Compound, Symmetry, Functional, Result
BaAl4O7, "Pmn2_1, #31", r²SCAN, minimum aluminum–oxygen bond distance d_min 1.73 Å; minimum barium–oxygen bond distance d_min 2.66 Å
Cu2ZnSiTeSe3, "Cm, #8", r²SCAN, minimum silicon–selenium bond distance d_min 2.31 Å; minimum copper–selenium bond distance d_min 2.40 Å; minimum zinc–selenium bond distance d_min 2.48 Å; minimum silicon–tellurium bond distance d_min 2.52 Å